Simulation summary

With r²SCAN, we obtain for CuLaGe (P-6m2) a mean atomic volume of 22 Å³ per atom. With r2SCAN+rVV10, we obtain for CdMg2TeSe2 (Pmn21) a G of 16 GPa and an E of 42 GPa. Calculations on PbThCl6 (P-1) (no spin) with r2SCAN+rVV10 yield a theoretical density of 4.78 g/cm^3 and an E_coh of 4.27 eV/atom. Calculations on CuLiO2 (P21/c) with r²SCAN yield an elongation of the crystal's equilibrium form of 1.13, an equilibrium crystal shape (ECS) flatness of 1.33, a percentage of total facet area from the dominant form in the equilibrium morphology of 32 %, a weighted surface energy γ̄ (Wulff shape) of 1.04 J m⁻², a formation energy at a particle size of 5 nm of -1.205 eV/atom and a particle sphericity from the Wulff construction of 0.92. With HSE06 without dispersion (on r2SCAN+U+rVV10's structures), we obtain for Co3Si4O12H2 (P-1) (scheme: MBD-FI, parts: layers) a HSE06 exfoliation energy without dispersion correction of -3.7 meV/Å^2. Calculations on Nd2Ge3O9 (P-1) with r²SCAN yield a bulk modulus K of 155 GPa. With HSE06+D3, we obtain for SbAsSe3 (P21/c) a magnetization M of 0.0 μB per atom. With r²SCAN, we obtain for Al3PtTa2 (P63/mmc) a bulk modulus K of 193 GPa.